Calculated properties

Crystal	Case	Method	Remark	Ionization potential [eV]
BiSbTe3	sheet, +4.5% biaxial strain in its plane	LDA	-	5.58
InSbSeTe₂	sheet, with the lattice vectors of BiSbSeTe₂	HSE06	doubtful	5.91
ordered ZrS₀.₅Se₁.₅	sheet	MS2	doubtful	5.87
BiSb₃Te₆	sheet, +1% equibiaxial in-plane strain	PBEsol	doubtful: the k-points may have missed a band edge, or a crossing of bands	5.11
Bi₂Te₂Se	sheet	r2SCAN	-	5.70
lead mercury bromide (PbHgBr₄)	sheet, with the lattice vectors of CdHgBr₄	HSE06@PBE	-	7.02
Pb2SSe	sheet	LDA	doubtful	4.53
ordered Mo₀.₂₅W₀.₇₅Se₂	sheet	PBE	-	5.15
Ge₂NCl	sheet, +1% equibiaxial in-plane strain	HSE06@PBE	-	4.98
InGaSe2	sheet, -1% uniaxial strain along a shortest lattice vector	PBEsol	doubtful	6.00
thallium gallium telluride (TlGaTe₂)	sheet, in-plane uniaxial ε = +0.75%, ⊥ shortest lattice translation	revPBE	doubtful	4.59
As₂S₃	sheet	PBE	-	5.76
bismuth chloride (BiCl₃)	sheet	HSE06	-	8.41
GeBiSbTe₄	sheet, -0.5% equibiaxial in-plane strain	HSE06@PBE	doubtful	5.22
LaYGeI₂	sheet, +0.75% equibiaxial in-plane strain	r2SCAN	doubtful	5.07
lead bismuth telluride (PbBi₂Te₄)	sheet	PBE	-	5.47